Pd<sub>3</sub>Au<sub>3</sub>Sn<sub>2</sub> (space group R-3m, No. 166), on the lattice of Co3Au3Sn2 by r2SCAN+rVV10 -> density of electronic states g(E) within roughly 0.2 eV on either side of the Fermi level 0.292 states/eV per atom